First-principles data

Task: estimate the PBE0 result for the (0 1 0) face of Al₂InO₆Sc (P2₁/c, monoclinic) (slab thickness = 10.3 Å).
Answer: CBM depth below vacuum 3.6 eV

Task: estimate the PBEsol result for GaIn₂P₂Sb (P3m1, trigonal) (remark: doubtful).
Answer: Voigt–Reuss–Hill shear modulus 18.94 GPa, polycrystalline Young's modulus (Hill) 51.25 GPa, C11 81.52 GPa, C12 54.01 GPa, C13 33.18 GPa and C33 120.1 GPa